Calculated properties

Q: What does TM give for C5H7N11O6 in P-1, #2 (pressurized to 2 GPa)?
A: The calculated minimum direct band gap is 1.840 eV.

Q: What does ADP (force field) give for Ta7Cu6 in R-3m (+1.5% biaxial strain in the (0001) plane)?
A: The total energy per atom referenced to zero strain is 5.844 meV atom⁻¹ and the average in-plane stress (tensile positive) is 3.978 GPa.

Task: estimate the LDA result for Bi2CuInO2S2 in P-4m2, #115.
Answer: density of states N(E) averaged over approximately EF ± 0.2 eV 0.281 states/eV per atom

Q: What does r2SCAN+SOC give for ordered GeS0.25Se1.5Te0.25 in P3m1, #156?
A: The density of states N(E) averaged over approximately EF ± 0.4 eV is 0.275 states/eV per atom.

Task: estimate the LDA result for NiV in Pm-3m, #221.
Answer: magnetic moment 0.39 μ_B/atom

Q: What does r2SCAN give for CoGe4Ni2 in R-3m, #166?
A: The formation energy per atom is -0.12 eV per atom.

Task: estimate the r2SCAN result for MgZn5STe3Se2 in Pm.
Answer: harmonic mean of the directional hole effective masses 0.294 mₑ

Task: estimate the SCAN result for antifluorite GeMg2 in Fm-3m, #225 (biaxially strained by +2% in the (111) plane, cell otherwise fixed).
Answer: calculated minimum direct band gap 1.216 eV
Measurements on unstrained GeMg2 (antifluorite, Fm-3m) find a smallest direct gap of 1.64 eV (E0 transition at k = 0, tentative assignment, electroreflectance).

Q: What does r2SCAN+rVV10 give for BiPbF7 in P-1?
A: The formation energy per atom is -2.26 eV per atom.

Task: estimate the r2SCAN+D3(BJ) result for LiLu2NbO6 in P21/c, #14.
Answer: calculated band-gap energy 4.03 eV

Q: What does r2SCAN+D3(BJ) give for a two-dimensional (2D) nanosheet of InSe?
A: The ionization potential (IP) is 6.22 eV.

Task: estimate the SevenNet-l3i5 (machine-learned potential) result for IrNi2Si4V2 in P3m1, #156 (uniaxial strain ε = +2% along [0001]).
Answer: total energy per atom referenced to zero strain 1.321 meV atom⁻¹ and σ_uniaxial (tensile > 0) 1.428 GPa

Q: What does BEEF-vdW give for SrMnWO6 in P312 (remark: doubtful)?
A: The effective mass of electrons is 5.33 mₑ.

Q: What does AM05 give for AuCuNiSn2 in P3m1, #156?
A: The density of states N(E) averaged over approximately EF ± 0.2 eV is 0.312 states/eV per atom.

Task: estimate the WC result for Co2Mo3Ni in P-6m2, #187.
Answer: density of states N(E) averaged over approximately EF ± 0.2 eV 1.064 states/eV per atom, near-EF spin polarization -8.26 % and max. atomic spin moment ms 0.568 Bohr magnetons

Task: estimate the PET-OMat-S (machine-learned potential) result for MoW5 in C2/m, #12.
Answer: cell volume per atom 16.1 Å3/atom

Task: estimate the PET-MAD-S 1.6 (machine-learned potential) result for AsCuGa2Se2 in I-4m2, #119.
Answer: formation energy per atom -0.52 eV per atom

Q: What does PET-OMat-S (machine-learned potential) give for FeMn2Ni8Pt in Cm, #8 (biaxial ε∥ = -0.8%, (100) plane)?
A: The total energy per atom referenced to zero strain is 1.709 meV atom⁻¹ and the average in-plane stress (tensile positive) is -2.937 GPa.

Task: estimate the PET-MAD-S 1.6 (machine-learned potential) result for B2InN5Sc2 in R3m, #160 (pressurized to 1.5 GPa).
Answer: cell volume per atom 11.5 Å3/atom

Task: estimate the HSE06 result for Ba2CuPt3Sn4 in P-4m2, #115.
Answer: cell volume per atom 24.0 Å3/atom

Q: What does PET-OMAD-S+D3(BJ) (machine-learned potential) give for ordered Sc2Se0.5S0.5Te2 in Pm, #6 (remark: without LO-TO splitting)?
A: The ω_max(Γ) is 305 cm^-1.

Task: estimate the r2SCAN result for ordered Ga0.75Al0.25As0.75Sb0.25 in R3m, #160.
Answer: cell volume per atom 24.3 Å3/atom

Q: What does BEEF-vdW give for AgAlMgSe3 in Cm, #8 (Cm-ordered, unlike-pair fraction 57%) (remark: doubtful: it includes the strain energy of another functional's geometry)?
A: The formation energy per atom is -0.75 eV per atom.

Q: What does LDA give for Bi2GaSr in P4/mmm, #123?
A: The formation energy per atom is -0.46 eV per atom.